Calculated properties

Formula  Functional  Remark  Result
cubic NaF(100) deposited on cubic BaZrO3(100)  r2SCAN+rVV10  -  ideal work of separation 0.73 J m⁻²; minimum atom–atom distance between film and substrate 2.23 angstrom; interface dipole potential step ΔV -0.76 eV
P-3m1 AgScSe2(10-10) on R-3m Sb2Te3(0001)  r2SCAN+rVV10  -  ideal work of separation 0.31 J m⁻²; minimum atom–atom distance between film and substrate 2.91 angstrom; interface dipole potential step ΔV 0.68 eV
tetragonal CuGaSe2(110) on a cubic ZnSe(110) substrate  r2SCAN+rVV10 with HSE06 band edges  this method missed its lab check  E_c(CuGaSe2) - E_c(ZnSe) -0.25 eV
Mo2N/GaN(10-10) stack  r2SCAN with HSE06 band edges  this method failed its lab check  n-SBH 0.21 eV; p-SBH 2.95 eV
tetragonal AlGaAs2(100) [zincblende (110)] on a tetragonal ZnSiAs2(110) substrate  HSE06  not checked against measurements  E_v(AlGaAs2) - E_v(ZnSiAs2) -0.10 eV; E_c(AlGaAs2) - E_c(ZnSiAs2) -0.03 eV
TaPd3/3C-SiC(001) stack  r2SCAN with HSE06 band edges  this method failed its lab check  n-SBH 0.74 eV; p-SBH 1.48 eV
SrHf0.25Ti0.75O3/YScO3 on SrTiO3(001)  a dielectric-dependent hybrid + spin-orbit coupling  this method failed a lab check: barrier for electrons  E_c(YScO3) - E_c(SrHf0.25Ti0.75O3) 3.044 eV
Fd-3m La2Hf2O7(110) on Fm-3m Au(111)  r2SCAN+rVV10  this method missed its lab check  film material's bulk k-value (static, out-of-plane) 24.9; bulk ε_∞ of the film material along the surface normal 4.33
amorphous Ti0.9Sn0.1O2 on 3C-SiC  r2SCAN with hybrid band edges  a learned potential made the glass; this method failed its lab check  conduction band discontinuity (Ti0.9Sn0.1O2 minus 3C-SiC) 0.736 eV; valence band discontinuity (barrier for holes from 3C-SiC into Ti0.9Sn0.1O2) 1.734 eV
SnO monolayer in contact with Zn(10-10)  r2SCAN+rVV10 with HSE06 band edges  this method failed a lab check: a barrier's change between two contacts, against spectra  n-SBH 1.775 eV; p-SBH 2.214 eV
tetragonal MoSi2(001) deposited on rhombohedral NaInSe2(10-14)  r2SCAN+rVV10  -  minimum atom–atom distance between film and substrate 2.40 angstrom; interface dipole potential step ΔV 0.77 eV
a-Si0.9La0.1O1.19N0.51–GaN interface  r2SCAN with hybrid band edges  a learned potential made the glass  valence band discontinuity (barrier for holes from GaN into Si0.9La0.1O1.19N0.51) 0.035 eV
β-NaFeO2-structured MgSiN2(100) covered by Cd(0001)  r2SCAN+rVV10  this method failed its lab check  ideal work of separation 1.16 J m⁻²; work of adhesion (capped at twice the metal surface energy) 0.92 J m⁻²; Young contact angle θ_Y 0 degrees
Sr0.5Ba0.5HfO3/KTaO3 grown on SrHf0.5Sn0.5O3(001)  a dielectric-dependent hybrid + spin-orbit coupling  -  E_v(Sr0.5Ba0.5HfO3) - E_v(KTaO3) -0.360 eV; calculated E_g(Sr0.5Ba0.5HfO3) 6.008 eV; calculated E_g(KTaO3) 3.614 eV
Mo-terminated CuAl2-structured Mo2B(001) covered by CuZn(110)  r2SCAN+rVV10  -  ideal work of separation 3.74 J m⁻²; work of adhesion (capped at twice the metal surface energy) 3.23 J m⁻²; Young contact angle θ_Y 0 degrees; interfacial separation 2.22 angstrom
VZn3/AlN(000-1) stack  r2SCAN  -  interfacial energy σ 1.60 J m⁻²